Formula; Space group; System; measured; Theory; Remark; Work function φ [eV]
TaPtSi2; Pmn2_1; (100) surface, 5.2 Å thick film; -; GGA-PBE; -; 4.7
CrMo3C2N2; P-6m2; (11-20) surface, 5.6 Å thick film; -; r²SCAN; doubtful; 4.1
rock-salt ZrC; Fm-3m; (110) surface, 5.0 Å film; ZrC (Fm-3m): work function = 3.8 eV; GGA-PBE; -; 3.5
Rh2SiGe; Pmc21; (010) surface, 12.9 Å film; -; GGA-PBE; -; 4.3
V2NbTa2C5; Immm; (001) surface, 23.0 Å thick film; -; GGA-PBEsol; -; 4.2
HfTa3; Cmmm; (010) surface, 4.7 Å film; -; LDA; -; 4.7
KFe2As2; I4/mmm; (101) surface, 7.1 Å thick film; -; GGA-PBE; -; 3.6
Li4Ag2PbBi; R3m; (11-20) surface, 9.4 Å thick film; -; PBE+D3(BJ); -; 4.0